Simulation summary

SiH2Cl2 adsorbed on bare Ge(111), with adatoms and rest atoms (2×2), coverage 0.60 per nm², reacted: split into SiH2Cl (on Ge) and Cl (on Ge), 1 Si-Cl bond opened by r²SCAN+rVV10 (remark: this method missed its lab check; other products may be lower) -> reactive chemisorption energy, gas-phase reference (negative = exothermic) -1.15 eV
NF3 on fluorinated bixbyite Y2O3(111) (3.1 bridging F/nm²), coverage 0.52 per nm², reacted: split into NO (with O from the surface, on O and Y) and 3 × F (on Y), 3 F-N bonds opened by RPBE-D3//r²SCAN+rVV10 (remark: not checked against measurements; other products may be lower) -> reactive chemisorption energy, gas-phase reference (negative = exothermic) -5.85 eV